Computed values

Hf5Sn3C in P63/mcm, #193 by r²SCAN -> crystal density 11.96 g/cc, energy relative to competing phases -2 meV/atom, cohesive energy 6.08 eV/atom, density of states at the Fermi level 0.56 per eV per atom
NiVO4 in C2/c, #15 by r²SCAN -> atomic volume 11 A^3/atom
Na3Cu2GaO6 in C2/m, (10-1) surface by r²SCAN -> IP 5.3 eV
CdInCrS4 in Imma, #74 by r²SCAN (remark: without LO-TO splitting) -> maximum zone-center phonon frequency (no LO-TO splitting) 369 1/cm
Ba3Mn2O8 in R-3m, #166 by r²SCAN (remark: without scattering by spins) -> lattice contribution to the thermal conductivity along a at 300 K (Boltzmann transport, r2SCAN functional) 0.93 W/mK, κ_lat,b (300 K, BTE, r2SCAN) 0.93 W/mK, c-axis lattice thermal conductivity at 300 K from the Boltzmann transport equation with r2SCAN 1.15 W/mK, r2SCAN-BTE orientationally averaged lattice thermal conductivity at 300 K in the isotopically pure limit 1.01 W/mK, maximum directional lattice thermal conductivity at 300 K from the Boltzmann transport equation with r2SCAN 1.15 W/mK
monoclinic GaAlO3 in C2/m, #12 by HSE06 -> total magnetic moment per atom 0.0 Bohr magnetons per atom
CIPS (CuInP2S6) by Boltzmann equation in r2SCAN+rVV10 -> relative coherence contribution to the lattice thermal conductivity at 300 K (BTE, r2SCAN) 3.69 %, lattice thermal conductivity anisotropy ratio κ_max/κ_min at 300 K (BTE, r2SCAN) 6.95, lattice contribution to the thermal conductivity along the least conducting axis at 300 K, calculated by solving the BTE with the r²SCAN functional 0.55 W/mK, mean ratio of phonon line width to phonon frequency at 300 K (DFT-BTE, r2SCAN) 2.16 %, average lattice thermal conductivity at 300 K from the Boltzmann transport equation with r2SCAN 2.70 W/mK
Ca2LaZn in Cmcm, (001) surface by r2SCAN+rVV10 -> workfunction 3.0 eV